| Crystal | System | Functional | Remark | Result |
|---|---|---|---|---|
| Si substituting for Co at the Σ9 (221)[1-10] symmetric tilt grain boundary in fluorite CoSi2 | antisite on the Co sublattice, 1.4 Å from the boundary plane, areal density 1/1.27 nm⁻² | r2SCAN | not checked against measurements | E_seg relative to a substitutional site in bulk CoSi2 (negative if bound) 0.33 eV |
| gas-phase reaction HfCpCl3 + B(OH)(OSiH3)2 → Hf(OB(OSiH3)2)Cl3 + CpH | second reactant: a molecular model of boron's hydroxyl; surface modeled: silica | ωB97X-D3(BJ) | another of the model's groups binds in the highest saddle, which may lie too low | Δ‡S at 298 K and 1 bar (singlet PES, referenced to separated reactants) -209.7 J/(mol K); vibrational zero-point component of Δ‡H on the singlet PES referenced to the separated reactants -14.5 kJ/mol |
| InGaZnO4 (amorphous, low density, 5.24 g/cm³) | O atom (bonded to 3 In; 3.95 Å from the defect) at interstitial H (charge -1; as a hydroxyl; nearest metals Zn at 2.4 Å, Zn at 2.4 Å, Ga at 2.6 Å, In at 2.9 Å and In at 3.5 Å) | LAK on r2SCAN geometries | such values missed their lab check; a learned potential made the glass; it may ionize in a larger cell; metals trap two of the electrons, and in HSE06 such forms are almost never as stable as charge +1 | ¹⁷O quadrupolar coupling constant C_Q 4.15 MHz |
| coherently strained Al0.25Ga0.75N on GaN(0001) | Ga atom (bonded to 1 H at 1.84 Å and 4 N at 1.98 to 2.04 Å; bonded to the added H; 4.2 Å into the Al0.25Ga0.75N from the interface at the Ga face (0001) of GaN) (the lower in binding energy of 2 such) at interstitial H (charge -1; 4.8 Å into the Al0.25Ga0.75N from the interface at the Ga face (0001) of GaN) in a stack | r2SCAN ΔSCF on HSE06 geometries | atoms' shifts narrowly missed their lab check; one small model of the interface; the alloy is an ordered stand-in | Ga 2p core-level shift (CLS) referenced to the same atom in the defect-free cell -0.70 eV |